Computed values

* CdIn2P4Si (No. 82): an optimally tuned hybrid (PBE-based) tuned share of exact exchange at short range 22.5 %, spread of the Wannier function that it's tuned on 3.52 Å²
* Ca2SnSrTe4 (No. 139): an optimally tuned hybrid (PBE-based) tuned share of exact exchange at short range 29.5 %, spread of the Wannier function that it's tuned on 7.03 Å²
* AgCd2GaS2Se2 (No. 8): an optimally tuned hybrid (PBE-based) tuned share of exact exchange at short range 33.4 %, spread of the Wannier function that it's tuned on 2.84 Å²
* AcWO4Cl (P21/c): an optimally tuned hybrid (PBE-based) tuned share of exact exchange at short range 46.7 %, spread of the Wannier function that it's tuned on 1.50 Å²
* ordered BeGa0.5Al1.5O4 (No. 14): an optimally tuned hybrid (PBE-based) tuned share of exact exchange at short range 33.2 %, spread of the Wannier function that it's tuned on 0.87 Å²
* B1 OSr: an optimally tuned hybrid (PBE-based) tuned share of exact exchange at short range 26.5 %, spread of the Wannier function that it's tuned on 1.36 Å²
* GeO5Y2 (No. 15): an optimally tuned hybrid (PBE-based) tuned share of exact exchange at short range 27.9 %, spread of the Wannier function that it's tuned on 1.24 Å²
* BiCs3O3 (No. 198): an optimally tuned hybrid (PBE-based) tuned share of exact exchange at short range 20.9 %, spread of the Wannier function that it's tuned on 2.90 Å²